ZnBeO₂ (#122), (110) facet, thickness t = 9.0 Å / DFT (LDA) (remark: doubtful: it includes the strain energy of another functional's geometry) / surface energy γ 1.75 J m⁻²